DFT results

LDA predicts that an Al2Ti4CN(10-10) slab (space group No. 164) (10.4 Å thick layer) (remark: doubtful: it includes the strain energy of another functional's geometry) has a surface formation energy of 3.0 J m⁻².

r2SCAN+D3(BJ)-ATM predicts that the (100) surface of Mg4Zn3O7 (space group C2/m) (9.5 Å film) has a surface formation energy of 1.6 J m⁻².

PBEsol gives a ZnCu(10-10) slab (space group No. 166) (6.0 Å thick layer) a surface formation energy of 1.3 J m⁻².

PBE predicts that a chalcopyrite InAgTe2(110) slab (4.5 Å thick layer) has a surface formation energy of 0.2 J m⁻².